Calculated properties

Compound & Space group & Case & Method & Remark & Result \\
\hline
the gas-phase dissociative ionization e⁻ + AlMe2(hmds) → AlMe(hmds)⁺ (rearranged) + CH3 + 2 e⁻ & - & hmds: bis(trimethylsilyl)amido & ωB97M-V//ωB97X-D3(BJ) & not checked against measurements & thermochemical reaction threshold ΔE(0 K) 8.92 eV \\
Hf0.5Zr0.5O2 (polar orthorhombic, No. 29) doped with Sc on 6.25% of cation sites and H on 3.12% of anion sites & - & σ = 0, Hf15Zr15Sc2O62H2 SQS (one configuration), monodomain, direction 1 = longest axis, direction 3 = +P defined from the fluorite structure & LDA & not checked against measurements & piezoelectric charge constant d33 -2.7 pm/V; piezoelectric charge constant d31 -0.9 pm/V; piezoelectric charge constant d32 -2.4 pm/V; piezoelectric charge constant d15 -1.7 pm/V; piezoelectric charge constant d24 7.6 pm/V; thin-film piezoelectric coefficient d33,f along c, substrate-clamped -3.80 pm/V \\
antipolar orthorhombic (Pbca) Hf0.5Zr0.5O2 with Ba on 3.12% of the cation sites and compensating vacancies on 1.56% of the O sites & - & clamped to the polar phase's (111) plane at +2% biaxial strain, in its own lowest orientation, one quasi-random Zr16Hf15BaO63 cell & r2SCAN+rVV10 & not checked against measurements & film energy relative to the polar orthorhombic phase (Pca2_1) film -4.4 meV per formula unit \\
interstitial La in phosphosilicate glass, one P to every eight Si & - & q = +1, cell-to-cell mean & r²SCAN & not checked against measurements; the glass is a bond-switching model; a lower path may be missing & energy barrier to migrate 10 Å from the most stable site 2.54 eV \\
an O vacancy near the interface of GeO2 on Ge(111) & - & 1.4 Å into the amorphous GeO2 from interface 1, at a site bonded to 2 Ge & HSE06 & one site in one model & net spin moment, q = 0 0.00 Bohr magnetons; shortest Ge···Ge separation across the vacancy, charge state 0 2.51 Å \\
reaction SiH3N(CH3)2* → SiH2N(CH3)2* + H* on Ru/Si-terminated CsCl-type RuSi(110) precovered with 7.2 Cl per nm² & - & 0.97 nm² surface supercell & harmonic transition-state theory on RPBE//rev-vdW-DF2 & the barrier may be too high, as the path starts above the reactants' lowest state; the surface itself rearranges; the layer rearranges into a higher form than its reference, and a lower one may exist; may be too fast, as any rise to the separated fragments isn't counted & log10 of the unblocked reaction probability per gas-surface encounter at 300 °C (no blocking by the layer) -12.4 \\
amorphous InGaO_x (In/Ga = 2/1) & - & In atom (with a share of the trapped electrons; neighbours O at 2.16, 2.19, 2.20 and 2.30 Å; nearest metal In at 2.77 Å; 4.82 Å from the defect) at interstitial H (charge -1; as a hydroxyl; nearest metals In at 2.4 Å, In at 2.5 Å, In at 2.5 Å, In at 2.6 Å and Ga at 3.0 Å) & r²SCAN & such values missed their lab check, which had only other elements; a learned potential made the glass; metals trap two of the electrons, and in HSE06 such forms are almost never as stable as charge +1; includes a lasting rearrangement of the glass & ¹¹⁵In quadrupole coupling C_Q (eQV_zz/h) 120 MHz; quadrupolar asymmetry parameter ηQ 0.29 \\
Rh (rhodium) & No. 225 & cleavage through a sheet of Re on Rh sites in the (111) plane, 4.0 Re atoms/nm² (1 per 4 primitive surface cells), charge-neutral supercell, cleaved between atomic layers 2.19 Å apart & RPBE on rescaled r2SCAN geometries & not checked against measurements; may be of another magnetic state & relaxed cleavage energy (sum over both faces) 4.00 J m⁻² \\